Computed values

With DFT (r2SCAN), we obtain for tetragonal YPd2Pt (space group P4/mmm) a density of states at the Fermi energy of 0.48 per eV per atom.

With DFT (r2SCAN), we obtain for Y10Ga3Sb3 (space group P-62m) a density of states at the Fermi energy of 0.46 per eV per atom.

Calculations on orthorhombic Ba4Pd2Si21 (space group Ama2) with DFT (r2SCAN) yield a density of states at the Fermi energy of 0.21 per eV per atom.

Calculations on orthorhombic Sr3Mg4Au4 (space group Immm) with DFT (r2SCAN) yield a density of states at the Fermi energy of 0.42 per eV per atom.

With DFT (r2SCAN), we obtain for Zr4CoAu (space group P4/mcc) a density of states at the Fermi energy of 0.97 per eV per atom.

With DFT (r2SCAN), we obtain for orthorhombic Sc6CuC4 (space group Cmcm) a density of states at the Fermi energy of 0.28 per eV per atom.

Calculations on tetragonal NdPt3B (space group P4mm) with DFT (r2SCAN) yield a density of states at the Fermi energy of 0.12 per eV per atom.

With DFT (r2SCAN), we obtain for rhombohedral Sc3ZrIr4 (space group R-3m) a density of states at the Fermi energy of 0.44 per eV per atom.

With DFT (r2SCAN), we obtain for monoclinic Ta6Mo2Os (space group C2/m) a density of states at the Fermi energy of 0.44 per eV per atom.

With r²SCAN+rVV10, we obtain for monoclinic Y6AsP2Te3 (space group C2/m) a density of states at the Fermi energy of 0.38 per eV per atom.

Calculations on orthorhombic Pd3Sb (space group Pmmn) with DFT (r2SCAN) yield a density of states at the Fermi energy of 0.51 per eV per atom.

With DFT (r2SCAN), we obtain for tetragonal DyPt2Ge2 (space group I4/mmm) a density of states at the Fermi energy of 0.47 per eV per atom.

With DFT (r2SCAN), we obtain for tetragonal La2MgAg3In4 (space group P-4m2) a density of states at the Fermi energy of 0.58 per eV per atom.

Calculations on orthorhombic Sc4Ga3Sn (space group Imm2) with DFT (r2SCAN) yield a density of states at the Fermi energy of 0.76 per eV per atom.

With DFT (r2SCAN), we obtain for orthorhombic NiRh2S4 (space group Imma) a density of states at the Fermi energy of 0.47 per eV per atom.

Calculations on hexagonal YPtIn (space group P-62m) with DFT (r2SCAN) yield a density of states at the Fermi energy of 0.82 per eV per atom.

With DFT (r2SCAN), we obtain for tetragonal Pd6SnTe (space group P4/mmm) a density of states at the Fermi energy of 0.62 per eV per atom.

With DFT (r2SCAN), we obtain for MoPd6Pt (space group Amm2) a density of states at the Fermi energy of 0.82 per eV per atom.

With DFT (r2SCAN), we obtain for BaMgPtAg (space group R3m) a density of states at the Fermi energy of 0.31 per eV per atom.

Calculations on Mg8Sn2Si (space group C2/m) with DFT (r2SCAN) yield a density of states at the Fermi energy of 0.29 per eV per atom.

Calculations on CeS (space group Fm-3m) with DFT (r2SCAN) yield a density of states at the Fermi energy of 0.85 per eV per atom.

Calculations on orthorhombic Ir2InB2 (space group Fddd) with DFT (r2SCAN) yield a density of states at the Fermi energy of 0.18 per eV per atom.

With DFT (r2SCAN), we obtain for orthorhombic Nb2VW3Mo6 (space group Immm) a density of states at the Fermi energy of 0.44 per eV per atom.

With DFT (r2SCAN), we obtain for tetragonal MgTi2Mo (space group P4/mmm) a density of states at the Fermi energy of 0.88 per eV per atom.

With DFT (r2SCAN), we obtain for monoclinic Ag2Au3Ga2 (space group C2/m) a density of states at the Fermi energy of 0.27 per eV per atom.

Calculations on Pd4Cu3In (space group I4/mmm) with DFT (r2SCAN) yield a density of states at the Fermi energy of 0.26 per eV per atom.

With DFT (r2SCAN), we obtain for hexagonal MgCu3 (space group P63/mmc) a density of states at the Fermi energy of 0.25 per eV per atom.

Calculations on rhombohedral Y2Pt2Zn15 (space group R-3m) with DFT (r2SCAN) yield a density of states at the Fermi energy of 0.38 per eV per atom.

With DFT (r2SCAN), we obtain for tetragonal Sr5GaSi2 (space group I4/mcm) a density of states at the Fermi energy of 0.43 per eV per atom.

Calculations on orthorhombic Hf3RhC (space group Cmcm) with DFT (r2SCAN) yield a density of states at the Fermi energy of 0.91 per eV per atom.

Calculations on orthorhombic ZrRhIn (space group Pnma) with DFT (r2SCAN) yield a density of states at the Fermi energy of 0.49 per eV per atom.

With r²SCAN+U, we obtain for monoclinic TlCr2HfO8 (space group P2/c) a density of states at the Fermi energy of 0.075 per eV per atom.